Simulation summary

Within B2GP-PLYP-D3(BJ)//ωB97X-D3(BJ), the gas-phase dissociative ionization e⁻ + SnH2(iPr) → SnH(iPr) + H⁺ + 2 e⁻ (remark: not checked against measurements) is found to have a thermochemical threshold energy at 0 K of 15.50 eV.
An O atom (bonded to 3 Ga; to 4 Ga without the defect; 3.82 Å from the defect) at an O vacancy holding one H (charge +1; as H on metal; the missing O was bonded to 3 Ga; nearest metals Ga at 1.8 Å, Ga at 1.8 Å, Ga at 2.6 Å, Ga at 3.1 Å and Ga at 3.4 Å) in Ga<sub>2</sub>O<sub>3</sub> in the amorphous state was studied in DFT (r2SCAN) (remark: not checked against measurements; a learned potential made the glass; without the cell's charged background, about 0.2 eV higher per unit of positive charge; with the core hole its sign may differ), where its initial-state O 1s binding-energy shift (relative to its element's mean in the defect-free film) equals -0.23 eV and its initial-state O 1s binding-energy shift (relative to the same atom without the defect) equals 0.20 eV.